First-principles data

Calculations on GaSe(0001) [P6$_3$/mmc] covered by MgO$_2$H$_2$(0001) with r2SCAN+rVV10 yield a W$_{sep}$ of 0.217 J/m^2, a shortest distance across the interface of 2.50 Å and an interfacial dipole of -0.104 eV.

Calculations on Ni(111) deposited on ε-TaN-structured TaN(11$\bar{2}$0) with r2SCAN+rVV10 yield a W$_{sep}$ of 2.95 J/m^2, a work of adhesion W$_{ad}$ (at most 2γ_metal) of 2.95 J/m^2, a contact angle (CA) of 78.7 degrees and an interlayer distance at the interface of 1.85 Å.

Calculations on NbTe$_4$(110) covered by Nb(110), lattice match 2 with r2SCAN+rVV10 yield a W$_{sep}$ of 2.36 J/m^2, a shortest distance across the interface of 2.71 Å and a contact potential difference of 0.670 eV.

With r2SCAN+rVV10, we obtain for Pm-3m Ni3Ge(100) on Fm-3m Ca(100) a W$_{sep}$ of 2.61 J/m^2, a shortest distance across the interface of 2.47 Å and a contact potential difference of 2.23 eV.